First-principles data

Calculations on trigonal HgSiN₂ (P3m1, No. 156) with PBEsol (remark: doubtful) yield a density of states within about 0.2 eV of the Fermi level of 0.085 states/eV per atom.
With PBEsol, we obtain for cubic AgW₂O₆ (Fm-3m, No. 225) a density of states within about 0.2 eV of the Fermi level of 0.155 states/eV per atom.
With PBE, we obtain for rhombohedral Li₅Bi (R32, No. 155) a density of states within about 0.2 eV of the Fermi level of 0.397 states/eV per atom.
With LDA (VWN), we obtain for tetragonal PbCdS₂ (P4/mmm, No. 123) a density of states within about 0.2 eV of the Fermi level of 0.151 states/eV per atom and a mean Fermi velocity of 6.039 10⁵ m/s.